Calculated properties

tetragonal AlCa$_{2}$Si$_{2}$ (space group P4/mbm) | r²SCAN | incompressibility 63 GPa
YPt6Ge (space group P4/mmm) | r²SCAN | EFG tensor eigenvalue V$_{zz}$ for Y 1.11 ×10²¹ V/m² | η$_{Q}$(Y) 0.00 | EFG tensor eigenvalue V$_{zz}$ for Ge -1.34 ×10²¹ V/m² | η$_{Q}$(Ge) 0.00 | magnitude of C$_{Q}$(Ge) 6.34 MHz | Ge NQR frequency ν$_{NQR}$ (highest line) 1.06 MHz
triclinic C$_{11}$H$_{13}$NO$_{3}$S (space group P$\bar{1}$) | r²SCAN+rVV10 | energy above the convex hull 185 meV/atom | cohesive energy 4.79 eV/atom | crystal density 1.46 g/cm³
monoclinic KHSO$_{5}$·H$_{2}$O (space group C2/c) | r²SCAN+rVV10 shifted to the HSE06 gap | direct absorption onset at α = 1 μm⁻¹ 7.27 eV | theoretical absorption onset energy minus bandgap 0.12 eV | direct absorption onset at α = 10 μm⁻¹ 8.22 eV | direct-transition absorption coefficient α(589 nm) 0.00 per μm | ideal solar cell efficiency η (thickness L = 0.5 μm, direct absorption) 0.0 %